Simulation summary

Q: What does r²SCAN give for Au2LaSi2Y [P-3m1, trigonal]?
A: The mean Bader charge (La) is 1.63 e, the mean Bader charge (Y) is 1.84 e, the mean Bader charge (Au) is -1.44 e and the mean Bader charge (Si) is -0.30 e.

Q: What does r2SCAN+rVV10 give for Hg4Br [C2/m]?
A: The mean Bader charge (Hg) is 0.13 e and the mean Bader charge (Br) is -0.53 e.